## tolbachite (CuCl2) (space group C2/m)
rev-vdW-DF2 results
remark: not checked against measurements; open d shells are described poorly without a U
harmonic ΔG of formation from Cu(s) + Cl2(g) at 200 °C and 1 bar Cl2: -0.391 eV atom⁻¹
harmonic ΔG of formation from Cu(s) + Cl2(g) at 300 °C and 1 bar Cl2: -0.343 eV atom⁻¹
harmonic ΔG of formation from Cu(s) + Cl2(g) at 400 °C and 1 bar Cl2: -0.296 eV atom⁻¹

## orthorhombic RuAl6 (space group Cmcm)
optB88-vdW//rev-vdW-DF2 results
remark: not checked against measurements; has imaginary modes
harmonic formation free energy at 200 °C: -0.326 eV atom⁻¹
harmonic formation free energy at 300 °C: -0.325 eV atom⁻¹
harmonic formation free energy at 400 °C: -0.323 eV atom⁻¹

## triclinic MoOCl4 (space group P-1)
rev-vdW-DF2 results
remark: not checked against measurements; has imaginary modes
harmonic-approximation Gibbs energy of formation, T = 200 °C, references solid Mo, p(O2) = 1 bar and p(Cl2) = 1 bar: -0.905 eV atom⁻¹
harmonic-approximation Gibbs energy of formation, T = 300 °C, references solid Mo, p(O2) = 1 bar and p(Cl2) = 1 bar: -0.842 eV atom⁻¹
harmonic-approximation Gibbs energy of formation, T = 400 °C, references solid Mo, p(O2) = 1 bar and p(Cl2) = 1 bar: -0.780 eV atom⁻¹

## beta′-CuZn
r²SCAN+rVV10//rev-vdW-DF2 results
remark: not checked against measurements; has imaginary modes
harmonic formation free energy at 200 °C: -0.116 eV atom⁻¹
harmonic formation free energy at 300 °C: -0.116 eV atom⁻¹
harmonic formation free energy at 400 °C: -0.117 eV atom⁻¹

## orthorhombic Ti5P3 (space group Pnma)
optB88-vdW//rev-vdW-DF2 results
remark: not checked against measurements
ΔGf(200 °C) in the harmonic approximation, relative to solid Ti and black P: -1.117 eV atom⁻¹
ΔGf(300 °C) in the harmonic approximation, relative to solid Ti and black P: -1.112 eV atom⁻¹
ΔGf(400 °C) in the harmonic approximation, relative to solid Ti and black P: -1.107 eV atom⁻¹

## monoclinic VF4 (space group P2_1/c)
r²SCAN+rVV10//rev-vdW-DF2 results
remark: not checked against measurements; has imaginary modes; open d shells are described poorly without a U
harmonic ΔG of formation from V(s) + F2(g) at 200 °C and 1 bar F2: -2.816 eV atom⁻¹
harmonic ΔG of formation from V(s) + F2(g) at 300 °C and 1 bar F2: -2.752 eV atom⁻¹
harmonic ΔG of formation from V(s) + F2(g) at 400 °C and 1 bar F2: -2.690 eV atom⁻¹

## monoclinic Nb12O29
optB88-vdW//rev-vdW-DF2 results
remark: not checked against measurements; has imaginary modes; open d shells are described poorly without a U
harmonic ΔG of formation from Nb(s) + O2(g) at 200 °C and 1 bar O2: -2.566 eV atom⁻¹
harmonic ΔG of formation from Nb(s) + O2(g) at 300 °C and 1 bar O2: -2.502 eV atom⁻¹
harmonic ΔG of formation from Nb(s) + O2(g) at 400 °C and 1 bar O2: -2.438 eV atom⁻¹

## Ti3O (space group P-31c)
optB88-vdW//rev-vdW-DF2 results
remark: not checked against measurements
harmonic ΔG of formation from Ti(s) + O2(g) at 200 °C and 1 bar O2: -1.385 eV atom⁻¹
harmonic ΔG of formation from Ti(s) + O2(g) at 300 °C and 1 bar O2: -1.357 eV atom⁻¹
harmonic ΔG of formation from Ti(s) + O2(g) at 400 °C and 1 bar O2: -1.329 eV atom⁻¹

## orthorhombic Ti7Br16 (space group Pnnm)
optB88-vdW//rev-vdW-DF2 results
remark: not checked against measurements; has imaginary modes; open d shells are described poorly without a U
harmonic ΔG of formation from Ti(s) + Br2(g) at 200 °C and 1 bar Br2: -1.203 eV atom⁻¹
harmonic ΔG of formation from Ti(s) + Br2(g) at 300 °C and 1 bar Br2: -1.146 eV atom⁻¹
harmonic ΔG of formation from Ti(s) + Br2(g) at 400 °C and 1 bar Br2: -1.089 eV atom⁻¹

## monoclinic Ir3Si5 (space group P2_1/c)
rev-vdW-DF2 results
remark: not checked against measurements
harmonic formation free energy at 200 °C: -0.572 eV atom⁻¹
harmonic formation free energy at 300 °C: -0.570 eV atom⁻¹
harmonic formation free energy at 400 °C: -0.569 eV atom⁻¹

## HfGa2-type TiAl2
optB88-vdW//rev-vdW-DF2 results
remark: not checked against measurements
harmonic formation free energy at 200 °C: -0.408 eV atom⁻¹
harmonic formation free energy at 300 °C: -0.401 eV atom⁻¹
harmonic formation free energy at 400 °C: -0.394 eV atom⁻¹

## MnP-type IrSi (space group Pnma)
rev-vdW-DF2 results
remark: not checked against measurements; has imaginary modes
harmonic formation free energy at 200 °C: -0.655 eV atom⁻¹
harmonic formation free energy at 300 °C: -0.658 eV atom⁻¹
harmonic formation free energy at 400 °C: -0.660 eV atom⁻¹

## orthorhombic Rh2B (space group Pnma)
optB88-vdW//rev-vdW-DF2 results
remark: not checked against measurements
harmonic formation free energy at 200 °C: -0.213 eV atom⁻¹
harmonic formation free energy at 300 °C: -0.218 eV atom⁻¹
harmonic formation free energy at 400 °C: -0.224 eV atom⁻¹

## ω-WB2
RPBE//rev-vdW-DF2 results
remark: not checked against measurements
harmonic formation free energy at 200 °C: -0.336 eV atom⁻¹
harmonic formation free energy at 300 °C: -0.337 eV atom⁻¹
harmonic formation free energy at 400 °C: -0.338 eV atom⁻¹

## orthorhombic RuI3 (space group Pmmn)
rev-vdW-DF2 results
remark: not checked against measurements
harmonic ΔG of formation from Ru(s) + I2(g) at 200 °C and 1 bar I2: -0.053 eV atom⁻¹
harmonic ΔG of formation from Ru(s) + I2(g) at 300 °C and 1 bar I2: 0.006 eV atom⁻¹
harmonic ΔG of formation from Ru(s) + I2(g) at 400 °C and 1 bar I2: 0.065 eV atom⁻¹

## orthorhombic TaI5 (space group Pnma)
optB88-vdW//rev-vdW-DF2 results
remark: not checked against measurements
harmonic ΔG of formation from Ta(s) + I2(g) at 200 °C and 1 bar I2: -0.529 eV atom⁻¹
harmonic ΔG of formation from Ta(s) + I2(g) at 300 °C and 1 bar I2: -0.466 eV atom⁻¹
harmonic ΔG of formation from Ta(s) + I2(g) at 400 °C and 1 bar I2: -0.404 eV atom⁻¹

## orthorhombic PtF6
rev-vdW-DF2 results
remark: not checked against measurements; open d shells are described poorly without a U
harmonic ΔG of formation from Pt(s) + F2(g) at 200 °C and 1 bar F2: -0.840 eV atom⁻¹
harmonic ΔG of formation from Pt(s) + F2(g) at 300 °C and 1 bar F2: -0.777 eV atom⁻¹
harmonic ΔG of formation from Pt(s) + F2(g) at 400 °C and 1 bar F2: -0.714 eV atom⁻¹

## monoclinic Pt6Si5 (space group P2_1/m)
optB88-vdW//rev-vdW-DF2 results
remark: not checked against measurements
harmonic formation free energy at 200 °C: -0.607 eV atom⁻¹
harmonic formation free energy at 300 °C: -0.608 eV atom⁻¹
harmonic formation free energy at 400 °C: -0.609 eV atom⁻¹

## orthorhombic MoI2 (space group Cmce)
rev-vdW-DF2 results
remark: not checked against measurements
harmonic ΔG of formation from Mo(s) + I2(g) at 200 °C and 1 bar I2: -0.338 eV atom⁻¹
harmonic ΔG of formation from Mo(s) + I2(g) at 300 °C and 1 bar I2: -0.283 eV atom⁻¹
harmonic ΔG of formation from Mo(s) + I2(g) at 400 °C and 1 bar I2: -0.229 eV atom⁻¹

## Hf3P (space group P42/n)
r²SCAN+rVV10//rev-vdW-DF2 results
remark: not checked against measurements
ΔGf(200 °C) in the harmonic approximation, relative to solid Hf and black P: -0.866 eV atom⁻¹
ΔGf(300 °C) in the harmonic approximation, relative to solid Hf and black P: -0.862 eV atom⁻¹
ΔGf(400 °C) in the harmonic approximation, relative to solid Hf and black P: -0.859 eV atom⁻¹

## CrB-type NbB
rev-vdW-DF2 results
remark: not checked against measurements
harmonic formation free energy at 200 °C: -0.780 eV atom⁻¹
harmonic formation free energy at 300 °C: -0.776 eV atom⁻¹
harmonic formation free energy at 400 °C: -0.771 eV atom⁻¹

## rhombohedral B4C (space group R-3m)
optB88-vdW//rev-vdW-DF2 results
remark: not checked against measurements
harmonic formation free energy at 200 °C: -0.055 eV atom⁻¹
harmonic formation free energy at 300 °C: -0.055 eV atom⁻¹
harmonic formation free energy at 400 °C: -0.054 eV atom⁻¹

## anti-rutile Ti2N
r²SCAN+rVV10//rev-vdW-DF2 results
remark: not checked against measurements
harmonic ΔG of formation from Ti(s) + N2(g) at 200 °C and 1 bar N2: -1.346 eV atom⁻¹
harmonic ΔG of formation from Ti(s) + N2(g) at 300 °C and 1 bar N2: -1.310 eV atom⁻¹
harmonic ΔG of formation from Ti(s) + N2(g) at 400 °C and 1 bar N2: -1.274 eV atom⁻¹

## 2H Cu3Al martensite
RPBE//rev-vdW-DF2 results
remark: not checked against measurements
harmonic formation free energy at 200 °C: -0.185 eV atom⁻¹
harmonic formation free energy at 300 °C: -0.184 eV atom⁻¹
harmonic formation free energy at 400 °C: -0.184 eV atom⁻¹

## IrF3 (space group R-3c)
RPBE//rev-vdW-DF2 results
remark: not checked against measurements
harmonic ΔG of formation from Ir(s) + F2(g) at 200 °C and 1 bar F2: -0.824 eV atom⁻¹
harmonic ΔG of formation from Ir(s) + F2(g) at 300 °C and 1 bar F2: -0.761 eV atom⁻¹
harmonic ΔG of formation from Ir(s) + F2(g) at 400 °C and 1 bar F2: -0.698 eV atom⁻¹

## delta-Pd2Al3
r²SCAN+rVV10//rev-vdW-DF2 results
remark: not checked against measurements; counts from a falsely ferromagnetic state of an element
harmonic formation free energy at 200 °C: -0.778 eV atom⁻¹
harmonic formation free energy at 300 °C: -0.775 eV atom⁻¹
harmonic formation free energy at 400 °C: -0.772 eV atom⁻¹

## α-B2O3 (space group P3121)
rev-vdW-DF2 results
remark: not checked against measurements; has imaginary modes
harmonic Gibbs formation energy at 200 °C and 1 bar O2, vs. α-boron and O2 gas: -2.188 eV atom⁻¹
harmonic Gibbs formation energy at 300 °C and 1 bar O2, vs. α-boron and O2 gas: -2.134 eV atom⁻¹
harmonic Gibbs formation energy at 400 °C and 1 bar O2, vs. α-boron and O2 gas: -2.080 eV atom⁻¹

## CrB-type ScSi
rev-vdW-DF2 results
remark: not checked against measurements
harmonic formation free energy at 200 °C: -0.835 eV atom⁻¹
harmonic formation free energy at 300 °C: -0.831 eV atom⁻¹
harmonic formation free energy at 400 °C: -0.827 eV atom⁻¹

## WCl6 (space group R-3)
r²SCAN+rVV10//rev-vdW-DF2 results
remark: not checked against measurements; has imaginary modes
harmonic ΔG of formation from W(s) + Cl2(g) at 200 °C and 1 bar Cl2: -0.788 eV atom⁻¹
harmonic ΔG of formation from W(s) + Cl2(g) at 300 °C and 1 bar Cl2: -0.724 eV atom⁻¹
harmonic ΔG of formation from W(s) + Cl2(g) at 400 °C and 1 bar Cl2: -0.662 eV atom⁻¹

## orthorhombic Zr2P (space group Cmmm)
RPBE//rev-vdW-DF2 results
remark: not checked against measurements
ΔGf(200 °C) in the harmonic approximation, relative to solid Zr and black P: -1.061 eV atom⁻¹
ΔGf(300 °C) in the harmonic approximation, relative to solid Zr and black P: -1.055 eV atom⁻¹
ΔGf(400 °C) in the harmonic approximation, relative to solid Zr and black P: -1.049 eV atom⁻¹

## AlB2 (space group P6/mmm)
RPBE//rev-vdW-DF2 results
remark: not checked against measurements
harmonic formation free energy at 200 °C: -0.042 eV atom⁻¹
harmonic formation free energy at 300 °C: -0.042 eV atom⁻¹
harmonic formation free energy at 400 °C: -0.042 eV atom⁻¹

## orthorhombic W3O8 (space group Pbam)
rev-vdW-DF2 results
remark: not checked against measurements
harmonic ΔG of formation from W(s) + O2(g) at 200 °C and 1 bar O2: -1.908 eV atom⁻¹
harmonic ΔG of formation from W(s) + O2(g) at 300 °C and 1 bar O2: -1.842 eV atom⁻¹
harmonic ΔG of formation from W(s) + O2(g) at 400 °C and 1 bar O2: -1.776 eV atom⁻¹